Simulation summary

compound & space group & case & functional & result & expt. \\
\hline
ordered Hg$_{0.5}$Cd$_{0.5}$S$_{0.5}$Te$_{0.5}$ & R3m & under biaxial strain of -1% in the (0001) plane & r2SCAN meta-GGA & a-axis length 4.378 angstrom; c 21.82 angstrom; volumetric mass density 6.503 g/cc; mean nearest-neighbour distance 2.619 angstrom; shortest center-to-vertex distance in the Hg coordination polyhedron 2.644 angstrom; distance from Hg to its farthest first-shell neighbor 2.818 angstrom & - \\
Y2IrCu3 & R-3m & - & PET-OMat-S (machine-learned potential) & G$_{Hill}$ 38.17 GPa; VRH Young's modulus 102.6 GPa; c$_{11}$ 155.8 GPa; c$_{12}$ 94.86 GPa; c$_{13}$ 77.87 GPa; c$_{33}$ 177.6 GPa & - \\
Li2CdSiTe4 & I-42m & -2.25% uniaxial strain along [001], other dimensions held & B3LYP & calculated E$_{g}$ (direct) 2.453 eV & - \\
La$_{2}$TiN$_{2}$Se$_{2}$ & I4/mmm & - & PET-OMat-S+D3(BJ) (machine-learned potential) & formation energy per atom -1.89 eV per atom & - \\
Cs$_{2}$RbCoO$_{6}$ & Fm$\bar{3}$m & - & PET-OMat-S (machine-learned potential) & polycrystalline longitudinal elastic wave velocity v$_{l}$ 2.887 km s⁻¹; isotropic aggregate V$_{S}$ 1.458 km s⁻¹; θ$_{D}$^el 179.4 K & - \\
Li3NbO4 & P2/c & - & HSE06 hybrid DFT & formation energy per atom -2.55 eV per atom & - \\
Ta$_{6}$HgAu & P4/mmm & - & PET-OMAD-S (machine-learned potential) & G$_{Hill}$ 60.42 GPa; VRH Young's modulus 163.6 GPa; c$_{11}$ 232.6 GPa; c$_{12}$ 187.9 GPa; c$_{13}$ 149.9 GPa; c$_{33}$ 241.6 GPa & - \\
Bi$_{2}$GeO$_{5}$ & Cmc2$_{1}$ & under biaxial strain of -3% in the (001) plane & HSE06 hybrid DFT & calculated E$_{g}$ (direct) 3.740 eV & Bi2GeO5 (orthorhombic, Cmc21): optical gap 3.35 eV (powder, nanostructure, from absorption edge near 370 nm, nanosheet microflowers, UV-vis diffuse reflectance) \\
ordered Zn$_{0.375}$Cd$_{0.625}$S & Pm & - & PET-OMAD-S (machine-learned potential) & formation energy per atom -0.69 eV per atom & - \\
kyanite (Al2SiO5) & P-1 & -3.6% biaxial strain in the (100) plane & MVS & calculated electronic band gap 7.40 eV & unstrained Al2SiO5 (kyanite, P-1): band gap 9.4 eV (300 K, normal-incidence specular reflectance) \\
Si$_{2}$CO$_{6}$ & C2 & - & HSE06 hybrid DFT & calculated E$_{g}$ (direct) 8.335 eV & - \\
orthorhombic CoPtNiSi3 & Pmm2, #25 & -1.2% uniaxial strain parallel to [100] & MVS & DOS within ~0.2 eV of E$_{F}$ 0.523 states/eV per atom & - \\